Calculated properties

trigonal Ti₃IrCo₂ in P3̄m1, (101̄0) face, 3.7 Å slab by GGA-PBEsol → surface energy 2.46 J/m²
monoclinic Sn₂Te₅ in C2/m, (100) face, 5.8 Å slab by r2SCAN meta-GGA → electron affinity 3.63 eV
VNbO4 in Pmma, neutral H interstitial, 24-atom cell by PBEsol+DMFT → largest lasting moment of a d shell in the paramagnet 1.618 μB, largest instantaneous moment of a d shell 2.058 μB
tetragonal LaCu₄P₃ in P4/mmm, point defect C_P (4-fold site), site fraction 1/12 by r2SCAN meta-GGA → lattice constant a 3.862 Å, lattice constant c 8.305 Å, mean distance from the doped site to its 4 nearest neighbours 2.009 Å, change in volume per atom -1.960 %
Ni2AgIn in P-3m1, Sn substituting for In (6-fold site), 1 in 9 by GGA-PBEsol → substitution energy -0.56 eV
monoclinic ordered Zr₀.₅Ti₀.₅Se₂ in P2/m, point defect Li_Ti, site fraction 1/4 by r2SCAN+D3(BJ) → lattice constant a 5.966 Å, lattice constant b 3.703 Å, lattice constant c 6.359 Å, mean distance from the doped site to its 6 nearest neighbours 2.708 Å, change in volume per atom -1.084 %
MgCu3O4 in Pm-3m by GGA-PBEsol → formation energy -1.11 eV per atom
monoclinic BaGa₄O₇ in C2/c, point defect F_O (site 3 of 4), site fraction 1/14 by r2SCAN meta-GGA → lattice constant a 13.86 Å, lattice constant b 9.431 Å, lattice constant c 5.837 Å, mean distance from the doped site to its 2 nearest neighbours 1.967 Å, change in volume per atom 2.557 %
tetragonal Rh₄CuAl₅ in P4/mmm, point defect Co_Rh (site 2 of 2), site fraction 1/16 by GGA-PBEsol → density of states within about 0.4 eV of the Fermi level 0.276 states/eV per atom
rhombohedral CaMgSbI in R3̄m, two-dimensional crystal, 2-layer-thick film by r2SCAN+D3(BJ) → ionization energy 5.44 eV
orthorhombic ordered ZnS₀.₅Se₀.₅ in Pmm2, point defect P_S (site 1 of 3), site fraction 1/6 by HSE06 hybrid DFT → calculated gap between filled and empty levels 0.000 eV
orthorhombic BeSiN2 in Pna21, Se substituting for Be, 1 in 8 by HSE06 hybrid DFT → calculated widest gap near the Fermi level 2.814 eV, calculated gap between filled and empty levels 2.814 eV
CsLiPbSe₂, (001)-oriented film, thickness ≈ 10 Å, indices referred to the ordered cell by HSE12 → calculated band gap 2.39 eV
tetragonal RhIn₄ in P4/mmm, (001) face, 17.9 Å slab by r2SCAN meta-GGA → density of states within about 0.2 eV of the Fermi level 0.458 states/eV per atom
tetragonal MgSn₃ in I4/mmm, point defect Ga_Sn (site 2 of 2), site fraction 1/24 by GGA-PBEsol → density of states within about 0.4 eV of the Fermi level 0.488 states/eV per atom
monoclinic ordered HfS₁.₆Se₀.₄ in C2/m by PET-MAD-S 1.6+D3(BJ) (machine-learned potential) → shear modulus (Hill average) 23.02 GPa, Young's modulus (Hill average) 56.60 GPa, Poisson's ratio (Hill average) 0.229
monoclinic La₆Co₂N in C2/m, (010) face, 5.7 Å slab by GGA-PBEsol → work function 2.57 eV
cubic Co₁₁Pb₄Si in Pm3̄m by r2SCAN meta-GGA (remark: doubtful) → formation energy 0.44 eV per atom
hexagonal Cr₄AlGeC₂ in P6̄m2 by HSE06 hybrid DFT (remark: doubtful: it includes the strain energy of another functional's geometry) → formation energy 0.41 eV per atom
FeCo3Ni4 in R3m, (11-20) surface, 3.7 Å film by GGA-PBEsol → magnetic moment 1.41 μB per atom
tetragonal NbPd₂Al₃ in P4/mmm by r2SCAN meta-GGA → lattice constant a 2.961 Å, lattice constant c 10.27 Å, density 7.129 g/cm³, mean distance to the nearest neighbour 2.660 Å, shortest distance between two atoms 2.613 Å
trigonal HgZnSeTe in P3m1 by GGA-PBEsol → volume 28.4 Å³ per atom
tetragonal NiAu in P4/nmm by HSE06 hybrid DFT (remark: doubtful) → spin polarisation near the Fermi level -5.90 %
BeZn3SeTe3 in Cm by HSE06 hybrid DFT → lattice constant a 15.43 Å, lattice constant b 4.172 Å, lattice constant c 7.229 Å
orthorhombic In₂Ga₃AsSb₄ in Imm2, (100) face, 6.6 Å slab by r2SCAN meta-GGA → calculated band gap 0.19 eV
hexagonal Sc₂InSe in P6₃/mmc by PET-OMAD-S (machine-learned potential) → formation energy -1.06 eV per atom
tetragonal Y₂Mn₃FeSi₄ in P4̄m2, point defect Ni_Fe, site fraction 1/4 by HSE06 hybrid DFT (remark: doubtful) → substitution energy -0.65 eV
monoclinic Zr₄Pd₃PtSnGeSi₂ in Cm by HSE06 hybrid DFT → hole mass (harmonic mean over directions) 0.484 m_e, energy of mixing from Zr4Pt4SnGeSi2 and Zr4Pd4SnGeSi2 in the Pm structure 0.841 meV/atom
TaMoS3Te in P2/m, sheet, 2 layers by r2SCAN+rVV10 → mean distance to the nearest neighbour 2.472 Å, height between the outermost atoms 10.11 Å, mean spacing of the layers 6.841 Å
CsSnS₃, (110)-oriented film, thickness t ≈ 7 Å by HSE06 hybrid DFT → ionization energy 5.75 eV
U2PN2 in P-3m1 by GGA-PBEsol → volume 15.5 Å³ per atom
monoclinic In₄Ga₄PSb₇ in Pm by HSE06 hybrid DFT → calculated widest gap near the Fermi level 0.369 eV, calculated gap between filled and empty levels 0.369 eV